TaMo3Se7Te (P3m1), neutral Mo vacancy (site 1 of 3), 36-atom cell, from the pure elements by DFT-LDA (remark: doubtful: it includes the strain energy of another functional's geometry) -> formation energy 3.9 eV
Pt$_{2}$RhRu$_{3}$ (P3m1), neutral Pt vacancy (next to 9 Pt and 3 Ru), 54-atom supercell, elemental reference states by DFT (PBEsol) -> formation energy 1.2 eV
spinel SnGe$_{2}$N$_{4}$, neutral Ge vacancy, 28-atom supercell, elemental reference states by r2SCAN meta-GGA -> formation energy 7.8 eV
ordered Mg$_{0.5}$Zn$_{0.5}$Co$_{2}$S$_{4}$ (F-43m), neutral S vacancy (next to 3 Co and 1 Mg), 28-atom supercell, elemental reference states by r2SCAN meta-GGA -> formation energy 2.7 eV
Ag$_{2}$PdPt$_{5}$ (C2/m), neutral Pt vacancy (next to 4 Pd and 8 Pt), 32-atom supercell, elemental reference states by MACE-MPA-0 (machine-learned potential) -> formation energy 1.1 eV
WRh7 (Fm-3m), neutral Rh vacancy (next to 12 Rh), 32-atom cell, Rh-rich by r²SCAN+rVV10 (remark: doubtful: it includes the strain energy of another functional's geometry) -> formation energy 2.1 eV
Al$_{3}$Fe$_{2}$Ca (Cmcm), neutral Al vacancy (7-fold site), 24-atom supercell, elemental reference states by SOGGA (remark: doubtful: it includes the strain energy of another functional's geometry) -> formation energy 2.9 eV
Ru$_{6}$YAs$_{4}$ (P-6m2), neutral Ru vacancy (12-fold site), 33-atom supercell, elemental reference states by r2SCAN meta-GGA -> formation energy 0.6 eV
Ta3Mo5 (Im-3m), neutral Ta-on-Mo antisite (next to 8 Mo), 32-atom cell, Mo-rich by r2SCAN meta-GGA -> formation energy 0.1 eV
SnZrS$_{4}$ (C2/m), neutral S vacancy (next to 2 Sn and 1 Zr), 36-atom supercell, elemental reference states by MACE-MPA-0+D3(BJ) (machine-learned potential) -> formation energy 1.9 eV
ZnMg$_{2}$Ba$_{3}$ (P4/mmm), neutral Zn self-interstitial, 24-atom supercell, elemental reference states by HSE06 hybrid DFT (remark: doubtful: it includes the strain energy of another functional's geometry) -> formation energy 0.5 eV
ordered In$_{0.5}$Al$_{0.5}$P$_{0.25}$As$_{0.75}$ (Amm2), neutral Al self-interstitial, 32-atom supercell, elemental reference states by DFT-LDA (remark: doubtful: it includes the strain energy of another functional's geometry) -> formation energy 2.8 eV
AlWTiC (P-6m2), neutral W-on-Ti antisite, 32-atom supercell, elemental reference states by SevenNet-l3i5 (machine-learned potential) -> formation energy 1.6 eV
Rh3PtGa2 (P2/m), neutral O interstitial, 24-atom cell, from the pure elements by HSE06 hybrid DFT (remark: doubtful: it includes the strain energy of another functional's geometry) -> formation energy 1.2 eV
ZnZr$_{2}$Y (P4mm), neutral Y vacancy, 32-atom supercell, elemental reference states by SevenNet-l3i5 (machine-learned potential) -> formation energy 1.7 eV
HfMoSi (Pnma), neutral Si vacancy, 24-atom cell, from the pure elements by PET-OMat-S (machine-learned potential) -> formation energy 3.7 eV
Sn$_{4}$AgAuPd$_{2}$ (P2/m), neutral Pd vacancy (next to 2 Ag and 6 Sn), 32-atom supercell, elemental reference states by HSE06 hybrid DFT (remark: doubtful: it includes the strain energy of another functional's geometry) -> formation energy 1.8 eV
HfGe$_{3}$Si$_{2}$N$_{8}$ (R3m), neutral N vacancy (next to 3 Ge and 1 Si), 28-atom supercell, elemental reference states by HSE06 hybrid DFT (remark: doubtful: it includes the strain energy of another functional's geometry) -> formation energy 4.0 eV
ordered In$_{0.375}$Ga$_{0.625}$P$_{0.875}$As$_{0.125}$ (Cm), neutral P-on-Ga antisite (site 2 of 5), 32-atom supercell, elemental reference states by MACE-MPA-0+D3(BJ) (machine-learned potential) -> formation energy 1.8 eV
Ir$_{4}$CaSi$_{2}$ (P4$_{2}$/mnm), neutral Ir-on-Ca antisite, 28-atom supercell, elemental reference states by r2SCAN meta-GGA -> formation energy 4.3 eV
AlGa$_{5}$As$_{3}$Sb$_{3}$ (Cm), neutral Ga vacancy (site 4 of 5), 36-atom supercell, elemental reference states by vdW-DF-cx (remark: doubtful: it includes the strain energy of another functional's geometry) -> formation energy 2.4 eV
AlGa$_{2}$N$_{2}$P (P3m1), neutral Ga vacancy (next to 1 N), 24-atom supercell, elemental reference states by WC (remark: doubtful: it includes the strain energy of another functional's geometry) -> formation energy 0.7 eV
Ni$_{3}$Mg$_{2}$B (R-3m), neutral Ni-on-Mg antisite, 24-atom supercell, elemental reference states by r2SCAN meta-GGA -> formation energy 0.8 eV
zinc polonide (F-43m), neutral F interstitial, supercell of 32 atoms, under zinc-rich conditions by optB86b-vdW (remark: doubtful: it includes the strain energy of another functional's geometry) -> formation energy -2.2 eV